First-principles data

Calculations on ScRh5 (Cmmm) with GGA-PBEsol yield a volume per atom of 14.2 Å³ per atom.
With GGA-PBEsol, we obtain for TaNbGe (Fmmm) ([001] axis strained uniaxially by +1%) a volume per atom of 16.6 Å³ per atom.